Computed values

When a Sr atom occupying a La lattice site in LaYScAlO6 [R3] (1 in 4) is calculated with MACE-MPA-0 (machine-learned potential), the substitutional energy is 2.56 eV.
We ran PBE on a Cu atom occupying a Cd lattice site (site 2 of 2) in Cd2MgZnTe4 [I-4] (1 in 8) and found that its substitutional energy is 1.44 eV.